Task: estimate the DFT (PBE) result for the (11-20) surface of TiSiC2 (R3m) (4.8 Å film) (remark: doubtful: the gap is so narrow that the bands may be crossed or inverted).
Answer: theoretical direct band gap 0.213 eV